Computed values

Mn2TlAs2 (I4/mmm)
functional: r2SCAN
total magnetic moment per atom: 0.00 Bohr magnetons per atom

Ba$_{4}$FeO$_{5}$ (No. 1)
functional: r2SCAN+U
remark: the magnetic order is undecided
total magnetic moment per atom: 0.00 Bohr magnetons per atom

Na$_{2}$LiNiH$_{6}$ (No. 225)
functional: PBE
total magnetic moment per atom: 0.00 Bohr magnetons per atom

LiTi2V2O6 (R-3)
functional: r2SCAN
remark: the magnetic order is undecided
total magnetic moment per atom: 0.00 Bohr magnetons per atom